Computed values

crystal  space group  case  theory  remark  isotropic ¹¹⁹Sn hyperfine coupling a [MHz]  axial ¹¹⁹Sn hyperfine coupling b (A∥ = a + 2b) [MHz]
rutile tin(IV) oxide  P42/mnm  Ga_Sn center, charge 0, spin 1/2, about C2v symmetry, nucleus: Sn with 6 O at 2.05 to 2.09 Å, 4.84 Å from the atom with the most spin, mean of 4 alike  PBEsol on HSE06 geometries  the isotropic part lacks core polarization  19.5  -0.27